Compound, Space group, Theory, net spin moment [μB per atom]
CaNi₅Zn₇, "Imm2, no. 44", r2SCAN meta-GGA, 0.00
La8MgAl7O24, Pm-3m, r2SCAN meta-GGA, 0.00
Ni₄GeB, "P2₁/m, no. 11", r2SCAN meta-GGA, 0.00
Sc2CoP, Amm2, r2SCAN meta-GGA, 0.00